Calculated properties

| Compound | Symmetry | System | Functional | Density of states within about 0.2 eV of the Fermi energy [states/eV per atom] | Elastic strain energy [meV per atom] | Average in-plane stress (tensile positive) [GPa] |
|---|---|---|---|---|---|---|
| AlBAsSb | Pmm2, orthorhombic | +0.5% (001) biaxial strain | PBEsol | 0.073 | 0.417 | 0.684 |